Computed values

Calculations on Zr2CdN in #166 with DFT (r2SCAN) yield a formation energy of -1.08 eV/atom.
With hybrid DFT (HSE06), we obtain for ordered Cd0.5Hg0.25Mg0.25S in #160 (remark: doubtful: it includes the strain energy of another functional's geometry) a formation energy of -0.84 eV/atom.
Calculations on SnPbAg2Cl6 in #146 with DFT (r2SCAN) yield a formation energy of -1.00 eV/atom.
Calculations on VCu3Se3Te in #160 with optB88-vdW yield a formation energy of -0.39 eV/atom.